First-principles data

TiSi (Pnma), interstitial Os by r2SCAN → Bader charge of Os -1.97 e, magnetic moment of Os 0 μB, relaxation volume 25.2 Å³, shortest Os-Si distance 2.32 Å, shortest Os-Ti distance 2.38 Å
Mo (Im-3m), Os migration by the vacancy mechanism, on Mo's site, paired with a vacancy of Mo by r2SCAN → Bader charge of Os (in the lowest state) -1.16 e, magnetic moment of Os (in the lowest state) 0 μB, relaxation volume (in the lowest state) -7.8 Å³, shortest Os-Mo distance (in the lowest state) 2.68 Å
rhodium monosilicide (RhSi) (Pnma, orthorhombic), Os_Rh by r2SCAN → Bader charge of Os -1.14 e, magnetic moment of Os 0 μB, relaxation volume 0.4 Å³, shortest Os-Si distance 2.42 Å, shortest Os-Rh distance 2.87 Å